Computed values

We ran r2SCAN-D4//ωB97X-D3(BJ) on the reactant complex of the gas-phase reaction H2O + Si(OH)3(Si(OH)3) → SiH(OH)3 + Si(OH)4 (singlet; second reactant: a molecular model of an oxygen vacancy, which is an Si-Si bond; surface modeled: silica) (remark: not checked against measurements) and found that its ΔH(298 K) relative to separated reactants is -42.1 kJ mol⁻¹.

We ran PW6B95-D3(BJ)//ωB97X-D3(BJ) on the gas-phase complex formed by MoOF4 and Si(NH2)4 before they react to give MoO(NHSi(NH2)3)F3 with loss of HF (singlet; second reactant: a molecular model of an amino group; surface modeled: silicon nitride) (remark: not checked against measurements) and found that its ΔH(298 K) relative to separated reactants is -97.8 kJ mol⁻¹.

We ran ωB97M-V//ωB97X-D3(BJ) on the product complex of the gas-phase ligand exchange CuCl + Al(N(CH3)2)3 → Cu(N(CH3)2) + Al(N(CH3)2)2Cl (singlet) (remark: not checked against measurements) and found that its ΔH(298 K) relative to separated reactants is -183.4 kJ mol⁻¹.

When the pre-reaction complex of the gas-phase addition WOCl4 + CH3OH → W(CH3O)(OH)Cl4 (spin-zero state) is calculated with PBE0-D3(BJ)//ωB97X-D3(BJ) (remark: not checked against measurements), the ΔH(298 K) relative to separated reactants is -67.0 kJ mol⁻¹.

When the gas-phase adduct of Rh(CH2CHCH2)(CO) with SiH2Cl2 preceding oxidative addition to form RhH(CH2CHCH2)(SiHCl2)(CO) (spin-zero state) is calculated with r2SCAN-D4//ωB97X-D3(BJ) (remark: not checked against measurements), the ΔH(298 K) relative to separated reactants is -118.0 kJ mol⁻¹.

When the product complex of the gas-phase ligand exchange AlCl3 + Al(N(CH3)2)3 → Al(N(CH3)2)Cl2 + Al(N(CH3)2)2Cl (spin-zero state) is calculated with ωB97M-V//ωB97X-D3(BJ) (remark: not checked against measurements), the ΔH(298 K) relative to separated reactants is -297.3 kJ mol⁻¹.

When a reaction intermediate of HfF4 + Al(CH3)3 → Hf(CH3)F3 + Al(CH3)2F (ligand exchange, gas phase) (S = 0, new bonds formed and old bonds not yet broken) is calculated with ωB97M-V//ωB97X-D3(BJ) (remark: not checked against measurements), the ΔH(298 K) relative to separated reactants is -94.5 kJ mol⁻¹.

We ran r2SCAN-D4//ωB97X-D3(BJ) on the reactant complex (RC) of the protolysis TaI5(g) + CH3OH(g) → Ta(CH3O)I4(g) + HI(g) (spin-zero state) (remark: not checked against measurements) and found that its ΔH(298 K) relative to separated reactants is -68.9 kJ mol⁻¹.

We ran r2SCAN-D4//ωB97X-D3(BJ) on an intermediate of the gas-phase ligand exchange TiBr4 + Al(N(CH3)2)3 → Ti(N(CH3)2)Br3 + Al(N(CH3)2)2Br (S = 0, new bonds formed and old bonds not yet broken) (remark: not checked against measurements) and found that its ΔH(298 K) relative to separated reactants is -104.3 kJ mol⁻¹.

When the reactant complex of the gas-phase abstraction Ni(dmap)2 + OH → Ni(CH3N(CH3)CH2C(CH3)O)(dmap) + H2O (doublet; dmap: 1-dimethylamino-2-propoxide) is calculated with ωB97M-V//ωB97X-D3(BJ) (remark: not checked against measurements), the ΔH(298 K) relative to separated reactants is -130.4 kJ mol⁻¹.

We ran r2SCAN-D4//ωB97X-D3(BJ) on the reactant complex of the gas-phase ligand exchange SiH(CH3)3 + AlCl3 → SiHCl(CH3)2 + Al(CH3)Cl2 (singlet) (remark: not checked against measurements) and found that its ΔH(298 K) relative to separated reactants is -61.6 kJ mol⁻¹.

When the pre-reaction complex of the gas-phase addition WO2Cl2 + HCHO → W(HCOO)(OH)Cl2 (spin-zero state) is calculated with ωB97M-V//ωB97X-D3(BJ) (remark: not checked against measurements; strong spin-orbit coupling is left out), the ΔH(298 K) relative to separated reactants is -42.1 kJ mol⁻¹.

We ran PW6B95-D3(BJ)//ωB97X-D3(BJ) on the product complex of the gas-phase ligand exchange RhCl3 + Zn(C2H5)2 → Rh(C2H5)Cl2 + Zn(C2H5)Cl (singlet) (remark: not checked against measurements; a ground state's spin is unsure) and found that its ΔH(298 K) relative to separated reactants is -343.2 kJ mol⁻¹.

When the reactant complex of the gas-phase reaction WCl5 + Si(NH2)4 → W(NH2)Cl4 + SiCl(NH2)3 (doublet; second reactant: a molecular model of an amino group; surface modeled: silicon nitride) is calculated with PW6B95-D3(BJ)//ωB97X-D3(BJ) (remark: not checked against measurements; strong spin-orbit coupling is left out), the ΔH(298 K) relative to separated reactants is -126.1 kJ mol⁻¹.

When the precursor complex in the gas-phase ligand metathesis of In(CH3)3 with SiH3N(CH3)2 yielding In(N(CH3)2)(CH3)2 and SiH3CH3 (spin-zero state) is calculated with ωB97M-V//ωB97X-D3(BJ) (remark: not checked against measurements), the ΔH(298 K) relative to separated reactants is -63.0 kJ mol⁻¹.

When the reactant complex of the gas-phase protolysis MoF6 + HN(CH3)2 → Mo(N(CH3)2)F5 + HF (singlet) is calculated with r2SCAN-D4//ωB97X-D3(BJ) (remark: not checked against measurements), the ΔH(298 K) relative to separated reactants is -76.7 kJ mol⁻¹.

When an intermediate of the gas-phase oxidative addition Rh(C2H4)Cp + SiH2Cl2 → Rh(SiH2Cl)(C2H4)CpCl (singlet, both breaking and forming bonds present, off the reaction path) is calculated with PBE0-D3(BJ)//ωB97X-D3(BJ) (remark: not checked against measurements), the ΔH(298 K) relative to separated reactants is -69.4 kJ mol⁻¹.

When the reactant complex of the gas-phase ligand exchange Ir(MeCp)(chd) + AlCl3 → Ir(chd)Cl + Al(MeCp)Cl2 (singlet; chd: 1,3-cyclohexadiene) is calculated with PW6B95-D3(BJ)//ωB97X-D3(BJ) (remark: not checked against measurements), the ΔH(298 K) relative to separated reactants is -72.1 kJ mol⁻¹.

We ran ωB97M-V//ωB97X-D3(BJ) on an intermediate of the gas-phase ligand exchange MoHCp(CO)3 + AlH3 → MoH2(CO)3 + AlH2Cp (singlet, with both the old and the new bonds) (remark: not checked against measurements) and found that its ΔH(298 K) relative to separated reactants is -5.9 kJ mol⁻¹.

We ran PBE0-D3(BJ)//ωB97X-D3(BJ) on the entrance-channel complex of the gas-phase HfI4 + SiF(OH)(OSiH3)2 → Hf(OSiF(OSiH3)2)I3 + HI reaction (singlet; second reactant: a molecular model of a silanol beside a fluoride; surface modeled: silica) (remark: not checked against measurements) and found that its ΔH(298 K) relative to separated reactants is -64.7 kJ mol⁻¹.

When the post-reaction complex of the ligand exchange WOF4 + AlH(CH3)2 → WH(O)F3 + Al(CH3)2F in the gas phase (spin-zero state) is calculated with PW6B95-D3(BJ)//ωB97X-D3(BJ) (ωB97X-V for some structures) (remark: not checked against measurements), the ΔH(298 K) relative to separated reactants is -176.4 kJ mol⁻¹.

We ran ωB97M-V//ωB97X-D3(BJ) on an intermediate of the gas-phase protolysis PtCl2(CO)2 + CH3CH(CH3)OH → Pt(CH3CH(CH3)O)Cl(CO)2 + HCl (singlet state, with the old H-O and the new Pt-O as its only reacting bonds) (remark: not checked against measurements) and found that its ΔH(298 K) relative to separated reactants is 60.3 kJ mol⁻¹.

When the reactant complex of the gas-phase reaction MoO2Br2 + HOSiH2OSiH2OH → MoO2(OSiH2OSiH2OH)Br + HBr (singlet; path: proton relay through the neighboring OH; second reactant: a molecular model of a pair of neighbouring silanols; surface modeled: silica) is calculated with ωB97M-V//ωB97X-D3(BJ) (remark: not checked against measurements), the ΔH(298 K) relative to separated reactants is -73.2 kJ mol⁻¹.

We ran ωB97M-V//ωB97X-D3(BJ) on the reactant complex of the gas-phase ligand exchange Si(CH3)3(N(CH3)2) + SiH2Cl2 → SiCl(CH3)2(N(CH3)2) + SiH2ClCH3 (spin-zero state) (remark: not checked against measurements) and found that its ΔH(298 K) relative to separated reactants is -23.2 kJ mol⁻¹.